First-principles data

Compound & Symmetry & Theory & Remark & Result \\
\hline
CsVP2 & Fd-3m & PET-OMAD-S (machine-learned potential) & without LO-TO splitting & highest phonon wavenumber at q = 0 (without LO–TO splitting) 500 1/cm \\
tetragonal Co$_{3}$Ir$_{3}$MoTi & P$\bar{4}$m2, No. 115 & HSE06 & - & ΔE$_{f}$ -0.1 eV atom⁻¹ \\